Simulation summary

We ran GW (G0W0 from r2SCAN) on Ca2VN3 (C2/c, monoclinic) and found that its calculated direct band gap is 2.78 eV. We ran r2SCAN+U on AgFeO4 (P-1, triclinic) and found that its single-crystal elastic constant C44 is 44.5 GPa, its single-crystal elastic constant C55 is 53.0 GPa, its single-crystal elastic constant C66 is 38.4 GPa, its single-crystal elastic constant C14 is 10.5 GPa, its single-crystal elastic constant C15 is -13.8 GPa and its single-crystal elastic constant C16 is 6.8 GPa. We ran DFT (r2SCAN) on Hf3MnFe2 (P4/mmm, tetragonal) and found that its mean Mn spin moment together with the spin it induces in its surroundings is 1.81 μ_B and its mean Fe spin moment together with the spin it induces in its surroundings is 1.14 μ_B. When Cl on O's site in WMoO6 (Amm2) (site 4e at 0.5 0.24 0.34, in the growth that favours it most) is calculated with r2SCAN with HSE06 band edges (remark: further charges may be stable), the formation energy at the VBM for charge state +1 is -0.96 eV. We ran DFT (r2SCAN) on CaLaPt2Si2 (P-3m1) and found that its daylight transmittance of a 10 nm film is 37 %. We ran HSE06+SOC on conduction electrons in warwickite MgScO(BO3) and found that its thermopower S with 1e+18 carriers/cm³ at 900 K is -729 μV K⁻¹, its thermopower S with 1e+19 carriers/cm³ at 900 K is -530 μV K⁻¹, its thermopower S with 1e+20 carriers/cm³ at 900 K is -332 μV K⁻¹ and its thermopower S with 1e+21 carriers/cm³ at 900 K is -136 μV K⁻¹. When Rb2Hg2Te2S (C2/m, monoclinic) is calculated with r2SCAN+rVV10, the magnitude of the Hg quadrupole coupling constant is 201 MHz and the Hg NQR frequency ν_NQR (highest line) is 101 MHz. We ran r2SCAN+U on quadruple perovskite SmCu3Fe4O12 (at a temperature of 600 K) and found that its four-phonon percentage of the total scattering rate of heat-carrying phonons is 9 and its percentage of κ_lat carried by phonon coherences is 18. We ran r2SCAN+rVV10 with HSE06 band edges on BaZrN2(001) (P4/nmm) deposited on bismuth oxytelluride (103) (I4/mmm) and found that its electron barrier from Bi2O2Te into BaZrN2 is 1.78 eV. When Ba6Au2Ga (Fmmm) is calculated with r2SCAN+rVV10, the average volume per atom is 41.7 Å³/atom. When Cs3KAu2Bi2 (Pm, monoclinic) is calculated with r2SCAN+rVV10, the electric field gradient V_zz at Au is -46.1 ×10²¹ V/m² and the electric field gradient asymmetry η at the gold nucleus is 0.16. When FePd2Pt2 (I4/mmm, tetragonal) is calculated with DFT (r2SCAN), the electric field gradient V_zz at Pt is 5.70 ×10²¹ V/m² and the electric field gradient asymmetry η at the platinum nucleus is 0.00.